Calculated properties

lanthanum antimonide (No. 123) was studied in r2SCAN meta-GGA, where its formation energy equals -1.2 eV per atom. When LaSb (NaCl type, Fm-3m) is measured, the formation enthalpy is -70.8 kcal/mol.
the niobium vanadium gallium carbide Nb₃VGa₂C₂ (No. 156) was studied in r²SCAN+D3(BJ) (remark: doubtful: it includes the strain energy of another functional's geometry), where its formation energy equals -0.6 eV per atom.
Within rVV10, CeH₂P₂O₆ (No. 164) is found to have a formation energy of -2.2 eV per atom.
Within r2SCAN meta-GGA, SrMgAlSi3 (P3m1) is found to have a formation energy of -0.1 eV per atom.
TiRh2 (Pnma) was studied in DFT-LDA (remark: doubtful: it includes the strain energy of another functional's geometry), where its formation energy equals -0.7 eV per atom.
the calcium silver germanide Ca₃Ag₂Ge₄ (No. 12) was studied in DFT-LDA (remark: doubtful: it includes the strain energy of another functional's geometry), where its formation energy equals -0.5 eV per atom.
Within MACE-MPA-0 (machine-learned potential), Pb₄TeSO₁₀ (No. 8) is found to have a formation energy of -1.4 eV per atom.
Within HSE06 hybrid DFT, the barium strontium lanthanum oxide Ba₃SrLa₂O₆ (No. 5) (remark: doubtful: it includes the strain energy of another functional's geometry) is found to have a formation energy of -2.7 eV per atom.
Within r2SCAN meta-GGA, Fr2CuF5 (P4/mmm) is found to have a formation energy of -2.4 eV per atom.
the Ni-Co-Cu-Al compound Ni₆Co₄CuAl (No. 44) was studied in r2SCAN meta-GGA (remark: doubtful: it includes the strain energy of another functional's geometry), where its formation energy equals -0.1 eV per atom.
Sc₂ZrNiAu₂Al₃ (No. 38) was studied in r²SCAN+rVV10, where its formation energy equals -0.8 eV per atom.
Within DFT (PBEsol), Fe6Co3Pt2Ni (P4mm) is found to have a formation energy of 0.0 eV per atom.
Within rVV10, PtSSe (No. 8) is found to have a formation energy of -0.4 eV per atom.
Hf3Zr3P2As2 (Cm) was studied in DFT (PBEsol), where its formation energy equals -1.0 eV per atom.
Within r²SCAN+rVV10, the cesium lead bismuth chloride CsPbBiCl₆ (No. 149) is found to have a formation energy of -1.5 eV per atom.
the scandium indium gallium nitride Sc₂In₂GaN₅ (No. 160) was studied in DFT (PBEsol), where its formation energy equals -0.8 eV per atom.
Within WC, the Li-Cd-Ti-Ag compound Li₄Cd₄TiAg (No. 83) (remark: doubtful: it includes the strain energy of another functional's geometry) is found to have a formation energy of -0.1 eV per atom.
Within DFT (PBEsol), HfFeB4 (Cmmm) is found to have a formation energy of -0.7 eV per atom.
Ca₂La₂InSnGe₄ (No. 10) was studied in MS2 (remark: doubtful: it includes the strain energy of another functional's geometry), where its formation energy equals -0.7 eV per atom.
Within rSCAN, ordered Al₀.₅Ga₀.₅N (No. 156) (remark: doubtful: it includes the strain energy of another functional's geometry) is found to have a formation energy of -1.2 eV per atom.
the Mn-Ni compound Mn₃Ni₂ (No. 123) was studied in DFT-LDA (remark: doubtful: it includes the strain energy of another functional's geometry), where its formation energy equals 0.2 eV per atom.
Within HSE06 hybrid DFT, the zirconium gallium boride Zr₄GaB (No. 124) (remark: doubtful: it includes the strain energy of another functional's geometry) is found to have a formation energy of -0.4 eV per atom.
the Y-Rh-Bi compound YRhBi₂ (No. 129) was studied in r²SCAN+SOC, where its formation energy equals -0.6 eV per atom.
Na₄OBr₂ (No. 139) was studied in DFT-LDA, where its formation energy equals -1.7 eV per atom.